When Lu on Hf's site in amorphous HfO2 is calculated with hybrid DFT (HSE06) (remark: this method missed its lab check; a learned potential made the glass), the standard deviation over sites of the vertical charge transition level above the VBM, charge 0 to -1 is 0.31 eV.
When Yb_Al in glassy Al50N50 is calculated with hybrid DFT (HSE06) (remark: this method missed its lab check in oxides; a learned potential made the glass; often inside a band), the standard deviation over sites of the vertical charge transition level above the VBM, charge 0 to -1 is 0.23 eV.
When Ta_Hf in glassy Hf16.67Si16.67O66.67 is calculated with hybrid DFT (HSE06) (remark: this method missed its lab check; a learned potential made the glass; only 3 of 6 sites gave a value), the standard deviation over sites of the vertical charge transition level above the VBM, charge +1 to 0 is 0.21 eV.
When Zr_Al in glassy Al25Hf12.5O62.5 is calculated with hybrid DFT (HSE06) (remark: this method missed its lab check; a learned potential made the glass), the standard deviation over sites of the vertical charge transition level above the VBM, charge 0 to +1 is 0.32 eV and the standard deviation over sites of the vertical charge transition level above the VBM, charge -1 to 0 is 0.65 eV.